Computed values

Calculations on Zn₂In₂S₂Se₃ (P3̄m1, #164) with r²SCAN+D3(BJ) yield an elastic stiffness c13 of 16.55 GPa, an elastic stiffness c33 of 59.12 GPa, an elastic stiffness c44 of 11.65 GPa and a VRH Poisson's ratio of 0.306. Calculations on HfIr (P4/mmm, #123) with DFT (PBEsol) yield an elastic stiffness c13 of 195.4 GPa, an elastic stiffness c33 of 342.6 GPa, an elastic stiffness c44 of 72.05 GPa, a VRH Poisson's ratio of 0.364, a polycrystalline longitudinal elastic wave velocity vl of 4.170 km s⁻¹ and a speed of sound (shear waves, polycrystal) of 1.925 km s⁻¹. With DFT (PBEsol), we obtain for CsNa2AsSe4 (I-42m) an elastic stiffness c13 of 11.19 GPa, an elastic stiffness c33 of 22.57 GPa, an elastic stiffness c44 of 4.61 GPa, a VRH Poisson's ratio of 0.348, a polycrystalline longitudinal elastic wave velocity vl of 2.720 km s⁻¹ and a speed of sound (shear waves, polycrystal) of 1.313 km s⁻¹. Calculations on Zr2MoAu (P4/mmm) with DFT (PBEsol) yield an elastic stiffness c13 of 118.5 GPa, an elastic stiffness c33 of 194.7 GPa, an elastic stiffness c44 of 37.59 GPa, a VRH Poisson's ratio of 0.371, a polycrystalline longitudinal elastic wave velocity vl of 4.479 km s⁻¹ and a speed of sound (shear waves, polycrystal) of 2.030 km s⁻¹. Calculations on LiBiO₃ (R3c, #161) with DFT (PBEsol) yield an elastic stiffness c13 of 62.54 GPa, an elastic stiffness c33 of 173.5 GPa, an elastic stiffness c44 of 79.96 GPa, a VRH Poisson's ratio of 0.221, a polycrystalline longitudinal elastic wave velocity vl of 4.967 km s⁻¹ and a speed of sound (shear waves, polycrystal) of 2.973 km s⁻¹. With DFT (r2SCAN), we obtain for Ca₃Ga (P4/mmm, #123) an elastic stiffness c13 of 18.53 GPa, an elastic stiffness c33 of 34.36 GPa, an elastic stiffness c44 of 21.52 GPa, a VRH Poisson's ratio of 0.219, a polycrystalline longitudinal elastic wave velocity vl of 4.510 km s⁻¹ and a speed of sound (shear waves, polycrystal) of 2.706 km s⁻¹. Calculations on HfTiNbSn (P4mm, #99) with HSE12 yield an elastic stiffness c13 of 97.84 GPa, an elastic stiffness c33 of 215.1 GPa, an elastic stiffness c44 of 81.64 GPa, a VRH Poisson's ratio of 0.306, a polycrystalline longitudinal elastic wave velocity vl of 4.817 km s⁻¹ and a speed of sound (shear waves, polycrystal) of 2.548 km s⁻¹. Calculations on Hf₂MoMn₃ (R3̄m, #166) with DFT (PBEsol) yield an elastic stiffness c13 of 155.1 GPa, an elastic stiffness c33 of 325.7 GPa, an elastic stiffness c44 of 59.68 GPa, a largest atomic spin magnetic moment of 1.075 μ_B, a VRH Poisson's ratio of 0.344 and a polycrystalline longitudinal elastic wave velocity vl of 4.992 km s⁻¹. With hybrid DFT (HSE06), we obtain for Co2NiSn (P4/mmm) (remark: doubtful: it relaxed to a cell whose proportions differ from the given one's by over 8%) an elastic stiffness c13 of 76.10 GPa, an elastic stiffness c33 of 238.0 GPa, an elastic stiffness c44 of 29.47 GPa, a largest atomic spin magnetic moment of 1.979 μ_B, a VRH Poisson's ratio of 0.374 and a polycrystalline longitudinal elastic wave velocity vl of 4.545 km s⁻¹. With DFT (PBEsol), we obtain for SbGaO₂Se (P4mm, #99) an elastic stiffness c13 of 61.47 GPa, an elastic stiffness c33 of 141.7 GPa, an elastic stiffness c44 of 3.26 GPa, an optical transition energy (median) of 4.256 eV and a VRH Poisson's ratio of 0.397. With r²SCAN+D3(BJ), we obtain for PS₂ (P3̄m1, #164) an elastic stiffness c13 of 5.67 GPa, an elastic stiffness c33 of 46.32 GPa, an elastic stiffness c44 of 8.63 GPa and a VRH Poisson's ratio of 0.280. Calculations on HfMnPd₆ (P4/mmm, #123) with DFT (LDA) yield an elastic stiffness c13 of 177.5 GPa, an elastic stiffness c33 of 276.6 GPa, an elastic stiffness c44 of 119.6 GPa, a largest atomic spin magnetic moment of 3.788 μ_B, a magnetocrystalline anisotropy energy E_MCA (positive favors an easy axis) of -0.007 meV per atom and a uniaxial magnetocrystalline anisotropy constant Ku (positive for easy axis) of -0.074 MJ/m³. Calculations on CuGa₂PS₂ (I4̄m2, #119) with DFT (PBEsol) yield an elastic stiffness c13 of 67.99 GPa, an elastic stiffness c33 of 121.2 GPa, an elastic stiffness c44 of 54.11 GPa, a VRH Poisson's ratio of 0.293, a polycrystalline longitudinal elastic wave velocity vl of 5.695 km s⁻¹ and a speed of sound (shear waves, polycrystal) of 3.081 km s⁻¹. Calculations on FeIr₈ (I4/mmm, #139) with DFT (PBEsol) yield an elastic stiffness c13 of 236.8 GPa, an elastic stiffness c33 of 589.0 GPa, an elastic stiffness c44 of 268.3 GPa, a largest atomic spin magnetic moment of 2.059 μ_B, a VRH Poisson's ratio of 0.236 and a polycrystalline longitudinal elastic wave velocity vl of 5.541 km s⁻¹. Calculations on Co₂PtPd (P4/nmm, #129) with DFT (LDA) yield an elastic stiffness c13 of 199.5 GPa, an elastic stiffness c33 of 350.6 GPa, an elastic stiffness c44 of 146.5 GPa, a largest atomic spin magnetic moment of 1.870 μ_B, a magnetocrystalline anisotropy energy E_MCA (positive favors an easy axis) of -0.039 meV per atom and a uniaxial magnetocrystalline anisotropy constant Ku (positive for easy axis) of -0.508 MJ/m³. Calculations on Sr₂PI (R3̄m, #166) with hybrid DFT (HSE06) yield an elastic stiffness c13 of 16.71 GPa, an elastic stiffness c33 of 46.57 GPa, an elastic stiffness c44 of 16.50 GPa, a VRH Poisson's ratio of 0.242, a polycrystalline longitudinal elastic wave velocity vl of 3.726 km s⁻¹ and a speed of sound (shear waves, polycrystal) of 2.175 km s⁻¹.